Computed values

Crystal	Method	Rh partial charge in the first reactant (Hirshfeld scheme) [e]	Bond distance d(P–H) (reactant 2, reacting bond) [Å]	Mayer bond order of the reacting P-H bond in the second reactant	Hirshfeld charge of the phosphorus atom in the second reactant [e]
formation of RhH(CH2CHCH2)(PH2)(CO)2 from Rh(CH2CHCH2)(CO)2 and PH3 by gas-phase oxidative addition	ωB97X-D3(BJ)	0.16	1.42	0.98	0.02